silica(010) in Cc, #9, 4.4 Å film / PBE / ionization energy 8.28 eV; vs lab value: SiO2 (amorphous): ionisation energy 9.4 eV
Pb5SeTe4 in R-3m, (11-20) surface, 4.5 Å film / r2SCAN+rVV10 / EA 3.51 eV
TiSiGe in Fdd2, #43 / PBEsol / average DOS within approximately ±0.4 eV of the Fermi level 0.354 states/eV per atom
antifluorite Na2S in Fm-3m, (111) surface, 7.5 Å film / LAK / EA 1.35 eV
Mg<sub>2</sub>SnSiN<sub>4</sub>(100) in I-4, #82, 9.4 Å film / HSE06 / calculated minimum direct band gap 0.510 eV
baddeleyite-type hafnium oxide(010), 5.2 Å film / HSE06@PBE / calculated band gap 3.43 eV; vs lab value: bulk HfO2 (monoclinic, P21/c): band gap 5.7 eV
WC-type niobium nitride in P-6m2, #187, neutral hydrogen interstitial, under -0.8% of biaxial strain in the (0001) plane, 36-atom cell, N-rich / PBE / formation energy 0.91 eV
WMo2 in Cmmm, (010) surface, 6.7 Å film / PBEsol / electron work function 4.90 eV
β-tin nitride(0001), 8.7 Å film / PBE / electron work function 5.72 eV
MnCoPdNi(110) in Pmm2, #25, 8.6 Å film / PBE / specific surface energy 1.60 J/m2
PdSeS(100) in Pca2<sub>1</sub>, #29, 11.6 Å film / PBE (remark: doubtful) / average DOS within approximately ±0.2 eV of the Fermi level 0.223 states/eV per atom
Co<sub>3</sub>PdAg<sub>5</sub>Sn<sub>3</sub> in P3m1, #156 / PBEsol / average DOS within approximately ±0.4 eV of the Fermi level 0.740 states/eV per atom / spin polarization near the Fermi level -50.94 % / largest local magnetic moment (spin contribution) 1.667 μ_B
LaY<sub>5</sub>Al<sub>2</sub>O<sub>12</sub> in Cm, #8 / PBEsol / volume 13.2 Å³ per atom
PbSb2O6 in P-31m, (11-20) surface, 10.8 Å film / PBE / avg. NN distance r<sub>NN</sub> 2.034 Å / slab thickness between the outermost nuclei 10.36 Å / shortest interatomic distance d<sub>min</sub> 1.896 Å
In<sub>2</sub>GaAlN<sub>4</sub> in Cm, #8 / PBE / a 12.36 Å / unit-cell edge length b 3.361 Å / length of lattice vector c 5.865 Å / ρ<sub>calc</sub> 5.886 g/cm³ / avg. NN distance r<sub>NN</sub> 1.989 Å / conventional-cell β 117.7 deg
GeSi2 in P-3m1, neutral Si-on-Ge antisite, under +1% of biaxial strain in the (0001) plane ({111} on the underlying cubic axes), 24-atom cell / rSCAN / calculated largest E<sub>g</sub> near the Fermi energy 0.752 eV / calculated gap between the highest occupied and lowest unoccupied levels 0.752 eV